DFT results

cubic gallium arsenide (GaAs) in F-43m, cubic, Ga vacancy at the undissociated screw dislocation, Burgers vector 1/2⟨110⟩, line along ⟨110⟩, core structure: glide set, reconstructed with a double period, one defect per 16.0 Å of line by dielectric-dependent r2SCAN hybrid on r2SCAN geometries (remark: the same calculation in r2SCAN missed its lab check in Si; may include the metastable core's own relaxation) -> binding energy to the dislocation (positive if they attract, Fermi level at mid-gap, charge -1 at the core and -2 in the bulk) 1.86 eV
cubic silicon carbide (SiC) in F-43m, cubic, Si-site B in the core of the 30° Si-core Shockley partial, Burgers vector 1/6⟨112⟩, line along ⟨110⟩, glide plane (111), core structure: glide set, with its core atoms paired along the line, one defect per 12.3 Å of line by HSE06 on r2SCAN geometries (remark: the same calculation in r2SCAN missed its lab check in Si) -> binding energy to the dislocation (positive if they attract, Fermi level 0.77 eV above the valence band) 2.97 eV, binding energy to the dislocation (positive if they attract, Fermi level 2.23 eV above the valence band) 0.74 eV
hexagonal gallium nitride (GaN) in P6<sub>3</sub>mc, hexagonal, Zn replacing Ga at an edge-type threading dislocation with an a-type Burgers vector, Burgers vector 1/3⟨11-20⟩, line along [0001], glide plane (1-100), core structure: 5/7 ring, one defect per 10.4 Å of line by r2SCAN (remark: this method missed its lab check in Si) -> binding energy to the dislocation (positive if they attract, Fermi level 1.14 eV above the valence band) 1.21 eV, binding energy to the dislocation (positive if they attract, Fermi level 1.99 eV above the valence band) 0.52 eV
Si in Fd-3m, interstitial Ti at the Frank partial of vacancy type, Burgers vector 1/3⟨111⟩, line along ⟨110⟩, fault plane (111), core structure: 5/7 ring, with every atom fourfold, one defect per 15.4 Å of line by HSE06 on r2SCAN geometries (remark: the same calculation in r2SCAN missed its lab check) -> binding energy to the dislocation (positive if they attract, charge +1) 0.63 eV, binding energy to the dislocation (positive if they attract, charge 0) 1.11 eV
cubic gallium phosphide (GaP) in F-43m, cubic, P-site Si in the core of the 30° P-core Shockley partial, Burgers vector 1/6⟨112⟩, line along ⟨110⟩, glide plane (111), core structure: glide set, with its core atoms paired along the line, one defect per 15.4 Å of line by dielectric-dependent r2SCAN hybrid on r2SCAN geometries (remark: the same calculation in r2SCAN missed its lab check in Si; includes the potential of a charged line, which depends on the cell) -> binding energy to the dislocation (positive if they attract, charge -1) 0.86 eV
hexagonal aluminum nitride (AlN) in P6<sub>3</sub>mc, hexagonal, S substituting for N at a c-type threading screw dislocation (TSD), b = [0001], line direction [0001], lowest-energy core found, one defect every 10.0 Å along the line by r2SCAN (remark: this method missed its lab check in Si) -> binding energy to the dislocation (positive if they attract, Fermi level 1.18 eV above the valence band) 3.10 eV, binding energy to the dislocation (positive if they attract, Fermi level 3.33 eV above the valence band) 3.27 eV
cubic carbon (C) in Fd-3m, cubic, substitutional Ti on the C site at the 90° Shockley partial dislocation, Burgers vector 1/6⟨112⟩, line along ⟨110⟩, glide plane (111), core structure: glide set, with the double-period reconstruction, one defect per 10.1 Å of line by r2SCAN (remark: this method missed its lab check in Si) -> binding energy to the dislocation (positive if they attract, charge 0) 4.06 eV, binding energy to the dislocation (positive if they attract, charge -1) 5.11 eV
Ta in Im-3m, Ru on Ta's site at the ⟨100⟩ edge dislocation, Burgers vector ⟨100⟩, line along ⟨011⟩, glide plane (011), one defect per 9.3 Å of line by r2SCAN on PBEsol geometries (remark: this method missed its lab check) -> binding energy to the dislocation (positive if they attract) 0.73 eV
Pt in Fm-3m, S on Pt's site at the 1/2⟨110⟩ 60° dislocation, Burgers vector 1/2⟨110⟩, line along ⟨110⟩, glide plane (111), one defect per 8.3 Å of line by RPBE on PBEsol geometries (remark: the same calculation in r2SCAN missed its lab check in other metals) -> binding energy to the dislocation (positive if they attract) 1.20 eV
Al in Fm-3m, Sb on Al's site at the 1/2⟨110⟩ 60° dislocation, Burgers vector 1/2⟨110⟩, line along ⟨110⟩, glide plane (111), one defect per 8.5 Å of line by RPBE on PBEsol geometries (remark: the same calculation in r2SCAN missed its lab check) -> binding energy to the dislocation (positive if they attract) 0.48 eV
W in Im-3m, Os on W's site at the 1/2⟨111⟩ 71° mixed dislocation, Burgers vector 1/2⟨111⟩, line along ⟨111⟩, glide plane (110), one defect per 8.2 Å of line by RPBE on PBEsol geometries (remark: the same calculation in r2SCAN missed its lab check) -> binding energy to the dislocation (positive if they attract) 0.95 eV
cubic germanium (Ge) in Fd-3m, cubic, substitutional Se on the Ge site at the 30° Shockley partial dislocation, Burgers vector 1/6⟨112⟩, line along ⟨110⟩, glide plane (111), core structure: glide set, with its core atoms paired along the line, one defect per 16.1 Å of line by HSE06 on r2SCAN geometries (remark: the same calculation in r2SCAN missed its lab check in Si; an electronic state is unsure) -> binding energy to the dislocation (positive if they attract, Fermi level 0.11 eV above the valence band) 0.46 eV, binding energy to the dislocation (positive if they attract, Fermi level 0.61 eV above the valence band) 1.20 eV
cubic indium phosphide (InP) in F-43m, cubic, Mg substituting for In at the P core of a 90° Shockley partial, Burgers vector 1/6⟨112⟩, line along ⟨110⟩, glide plane (111), core structure: glide set, with the double-period reconstruction, one defect per 16.7 Å of line by r2SCAN (remark: this method missed its lab check in Si; includes the potential of a charged line, which depends on the cell) -> binding energy to the dislocation (positive if they attract, Fermi level 0.49 eV above the valence band) 0.57 eV, binding energy to the dislocation (positive if they attract, Fermi level 1.03 eV above the valence band) 0.57 eV
cubic gallium antimonide (GaSb) in F-43m, cubic, V_Ga at the Ga core of the 90° Shockley partial dislocation, Burgers vector 1/6⟨112⟩, line along ⟨110⟩, glide plane (111), core structure: glide set, with the double-period reconstruction, one defect per 17.3 Å of line by r2SCAN (remark: this method missed its lab check in Si) -> binding energy to the dislocation (positive if they attract, charge 0) 1.10 eV
cubic boron phosphide (BP) in F-43m, cubic, Ge substituting for P at the B core of a 30° Shockley partial, Burgers vector 1/6⟨112⟩, line along ⟨110⟩, glide plane (111), core structure: glide set, with its core atoms paired along the line, one defect per 12.8 Å of line by r2SCAN (remark: this method missed its lab check in Si; includes the potential of a charged line, which depends on the cell) -> binding energy to the dislocation (positive if they attract, Fermi level 0.15 eV above the valence band) 0.35 eV, binding energy to the dislocation (positive if they attract, Fermi level 1.15 eV above the valence band) 0.15 eV
cubic zinc telluride (ZnTe) in F-43m, cubic, Na interstitial at the perfect screw dislocation, b = 1/2⟨110⟩, u = ⟨110⟩, minimum-energy core found, linear defect density of one per 17.3 Å by HSE06 on r2SCAN geometries (remark: the same calculation in r2SCAN missed its lab check in Si; the core shifts or is rebuilt, so it depends on the defects' spacing) -> binding energy to the dislocation (positive if they attract, Fermi level 0.13 eV above the valence band) 1.12 eV, binding energy to the dislocation (positive if they attract, Fermi level 1.84 eV above the valence band) 1.40 eV